| compound | space group | system | functional | result |
|---|---|---|---|---|
| BaSr11Fe8O24 | #8 | point defect O_i | r2SCAN+U | ΔV_rel(O_i) 0.5 Å³; ΔM_tot of the cell on adding one O atom 0.65 μ_B; magnitude of the volume change on inserting one O atom 0.5 Å³ |
| NbW2B(101) | #63 | - | PBEsol | work function φ 4.70 eV |